Computed values

## AlSb (F-43m) with Be replacing 1.56% of the Al atoms (2.7×10²⁰ cm⁻³), r2SCAN+rVV10-optimized lattice of the undoped material, ordered uncharged dopants
DFT (r2SCAN) results
remark: the same calculation in HSE06 missed its lab check
SOC-induced change in optical effective mass (undoped host, rigid bands, same hole concentration): 19 %

## ZnS in the cubic F-43m structure with 6.25% of the S atoms replaced by Br (1.6×10²¹ cm⁻³), neutral dopants arranged periodically, cell fixed to the undoped r2SCAN cell
DFT (r2SCAN) results
remark: the same calculation in HSE06 missed its lab check
spin-orbit correction to the optical effective mass m*<sub>opt</sub> in a rigid-band model of the pristine host at equal electron density: 0.0 %

## GaAs (F-43m) with Sn replacing 3.12% of the As atoms (6.9×10²⁰ cm⁻³), neutral dopants arranged periodically, cell fixed to the undoped r2SCAN cell
DFT (r2SCAN) results
remark: the same calculation in HSE06 missed its lab check
SOC-induced change in optical effective mass (undoped host, rigid bands, same hole concentration): 23 %